{"formula": "BaLaCuO4", "sg": "I4mm", "case": "ε_biax = +3% in the (001) plane, all other strains zero", "xc": "DFT-r2SCAN", "softest optical mode frequency at q = 0 (negative if unstable) [cm-1]": 72.36}
{"formula": "Nb2MoZn", "sg": "P4/mmm", "xc": "PET-OMat-S (machine-learned potential)", "remark": "without LO-TO splitting", "ω_max(Γ) [cm-1]": 238}
{"formula": "Na2MgHgF6", "sg": "R3", "case": "+1% [1-100] uniaxial strain", "xc": "DFT-HSE06", "calculated energy gap [eV]": 5.01}
{"formula": "Rh3CoGa2", "sg": "P-3m1", "xc": "DFT-HSE06", "volume per atom [Å^3/atom]": 13.4}
{"formula": "AgAlS2", "sg": "R-3m", "case": "-1% biaxial strain in the (0001) plane", "xc": "PET-OMat-S (machine-learned potential)", "E(ε) − E(0) [meV per atom]": 1.798, "direction-averaged in-plane stress σ_ip (positive for tension) [GPa]": -1.452}
{"formula": "Cd2SnSiAsSb3", "sg": "P1", "xc": "DFT-PBEsol", "G_Hill [GPa]": 21.66, "E_VRH [GPa]": 56.64, "highest Γ-point phonon frequency of the simulation cell [cm-1]": 343.4, "mixing enthalpy with respect to C2 Cd2Sn2AsSb3 and C2 Cd2Si2AsSb3 [meV per atom]": 2.428, "Poisson's ratio ν_H in the Hill approximation": 0.308, "polycrystalline longitudinal elastic wave velocity v_l [km/s]": 3.745}
{"formula": "Sr2MnSO6", "sg": "Fm-3m", "xc": "DFT-PBEsol", "remark": "not the ground state", "softest optical mode frequency at q = 0 (negative if unstable) [cm-1]": 80.26}
{"formula": "Nb3In", "sg": "P4/mmm", "xc": "DFT-r2SCAN", "electron-phonon resistivity at 300 K [μΩ cm]": 29.4}
{"formula": "Ti2MoAlC2", "sg": "P63mc", "xc": "MS1", "density of states N(E) averaged over approximately E_F ± 0.4 eV [states/eV per atom]": 0.339}
{"formula": "TaNbV3", "sg": "Cm", "xc": "DFT-r2SCAN", "remark": "without LO-TO splitting", "ω_max(Γ) [cm-1]": 226}
{"formula": "CaGeSi", "sg": "Imma", "xc": "SG4", "density of states N(E) averaged over approximately E_F ± 0.2 eV [states/eV per atom]": 0.375}
{"formula": "InGa5AlAs7", "sg": "R3m", "xc": "DFT-PBEsol", "formation energy [eV atom⁻¹]": -0.30}
{"formula": "BeHgS2", "sg": "P-4m2", "case": "-0.75% [001] uniaxial strain", "xc": "vdW-DF3-opt2", "E(ε) − E(0) [meV per atom]": 0.239, "uniaxial normal stress (compression negative) [GPa]": -0.492}
{"formula": "Ba6ZrSe5O3", "sg": "Fmm2", "xc": "MACE-MPA-0 (machine-learned potential)", "remark": "without LO-TO splitting", "ω_max(Γ) [cm-1]": 616}
{"formula": "Ag2BiGaS4", "sg": "I-4", "case": "cell parameters taken from Ag2BiGaSe4", "xc": "DFT-PBEsol", "remark": "without LO-TO splitting", "ω_max(Γ) [cm-1]": 272}
{"formula": "AgIn2", "sg": "P4/mmm", "xc": "DFT-PBEsol", "formation energy [eV atom⁻¹]": -0.03}
{"formula": "MgTlInCl4", "sg": "Cm", "xc": "DD-r2SCANH", "calculated energy gap [eV]": 4.48}
{"formula": "ordered Cd0.75Hg0.25F2", "sg": "Pm", "xc": "r2SCAN+SOC", "volume per atom [Å^3/atom]": 12.2}
{"formula": "beta-BeO", "xc": "MS-B86bl", "calculated energy gap [eV]": 7.54, "observed": "BeO (P63mc): band gap = 10.59 eV (ground-state structure, not zinc-blende; at Γ)"}
{"formula": "Ruddlesden-Popper Ba2SnO4", "sg": "I4/mmm", "xc": "QSGW", "calculated minimum direct energy gap [eV]": 6.042}
{"formula": "Ti3Ni3GeSi2", "sg": "P-62m", "xc": "DFT-PBEsol", "bulk modulus B [GPa]": 182}
{"formula": "Rb2Cu2SeTe", "sg": "P-6m2", "xc": "DFT-r2SCAN", "volume per atom [Å^3/atom]": 28.6}
{"formula": "ordered Ba0.25Sr0.75O", "sg": "Cmmm", "xc": "PBEsol+D3(BJ)", "volume per atom [Å^3/atom]": 17.4}
{"formula": "Pb3Ta2O8", "sg": "R-3m", "case": "cell parameters taken from Ba3Ta2O8", "xc": "MACE-MPA-0 (machine-learned potential)", "softest optical mode frequency at q = 0 (negative if unstable) [cm-1]": -52.68}